DFT results

With r2SCAN meta-GGA, we obtain for Sn2GeO4 (P42/mbc) a static permittivity that screens a point charge of 15.3. With r²SCAN+rVV10, we obtain for yttrium sesquiselenide (No. 70) a static permittivity that screens a point charge of 14.8.